At the DFT-r2SCAN level, an O atom (bonded to 1 Ga and 2 Zn; 3.43 Å from the defect) at an O vacancy (charge 0; the missing O was bonded to 1 In and 3 Zn; nearest metals Zn at 1.8 Å, In at 1.9 Å, Zn at 2.3 Å and Zn at 2.7 Å) in amorphous InGaZnO4 of low density (5.24 g/cm³) (remark: such values missed their lab check; a learned potential made the glass) shows a ¹⁷O QCC (C_Q) of 5.14 MHz and an electric field gradient asymmetry parameter of 0.42.